First-principles data

| Compound | Space group | System | Theory | Remark | Result |
|---|---|---|---|---|---|
| gamma-Sr2GeSe4 | - | -2.25% biaxial strain in the (001) plane | DFT (r2SCAN) | without LO-TO splitting | maximum zone-center phonon frequency (no LO-TO splitting) 288 1/cm |
| In8SnPb | C2/m, monoclinic | -1.6% biaxial strain in the (010) plane | hybrid DFT (HSE06) | - | average volume per atom 27 Å^3/atom |
| Mg4GeSe2S3 | Cm, monoclinic | - | DFT (r2SCAN) | - | harmonic mean of the directional hole effective masses 0.182 m_0; highest Gamma-point phonon wavenumber of the calculated cell 284.5 1/cm; ΔE_mix vs. I4 Mg4GeS5 and I4 Mg4GeSe5 9.657 meV atom⁻¹ |
| Au2HPS4 | P1, triclinic | - | sX-LDA | - | computed min. direct gap 2.575 eV |